Formula  Space group  Case  Functional  Result  experimental value
cubic CsK$_{2}$Sb  -  at p = 1.5 GPa  LDA  calculated minimum direct band gap 1.290 eV  CsK2Sb (Fm-3m) at ambient pressure: band gap = 1.0 eV
BeAlNi$_{2}$  Fm$\bar{3}$m, #225  -  PBEsol  mass per unit volume 6.168 g/cc; mean nearest-neighbour distance 2.376 angstrom; unit-cell edge length a 5.487 angstrom; mean interatomic distance between beryllium and its 8 nearest neighbouring atoms 2.376 angstrom; mean interatomic distance between aluminum and its 8 nearest neighbouring atoms 2.376 angstrom  -
fcc La  -  biaxial ε$_{∥}$ = +1%, (001) plane  r2SCAN  product of resistivity and electron mean free path in the ab plane 8.052 10⁻¹⁶ Ω m²; product of resistivity and electron mean free path along the c direction 8.179 10⁻¹⁶ Ω m²; mean biaxial stress (tension positive) 0.291 GPa  -
KTlO2  R-3m  -  PBEsol  formation enthalpy -1.13 eV/atom  -
MoCu$_{2}$Al  F$\bar{4}$3m, #216  -  MACE-MPA-0 (machine-learned potential)  VRH shear modulus G 30.23 GPa; aggregate Young's modulus Y (VRH) 85.40 GPa; elastic modulus C$_{11}$ 168.1 GPa; elastic modulus C$_{12}$ 159.4 GPa; elastic modulus C$_{44}$ 81.13 GPa; Poisson's ratio (Hill) 0.412  -
HfSiC$_{2}$  R3m, #160  -  PBEsol  mass per unit volume 7.339 g/cc; mean nearest-neighbour distance 1.965 angstrom; unit-cell edge length a 3.288 angstrom; cell length c 16.72 angstrom; mean bond length between the Hf site and its 4 nearest neighbours 2.128 angstrom  -
Y$_{4}$Se$_{3}$S  Pm$\bar{3}$m, #221  -  LDA  longitudinal sound speed in the polycrystalline material 5.040 km s⁻¹; polycrystalline shear wave velocity 2.591 km s⁻¹; Θ$_{D}$ (elastic) 308.8 K  -
antifluorite K$_{2}$Te  -  biaxial ε$_{∥}$ = -1%, (001) plane  LDA  electron band mass 0.28 m_e  -